DFT results

Crystal  Symmetry  System  Functional  E_form (EF at midgap) [eV]
MgZn2Te3  Cc  Li on Zn's site, site 4a at 0.0 0.25 0.5, in the growth that favours it most  r2SCAN+rVV10 with HSE06 band edges  -0.07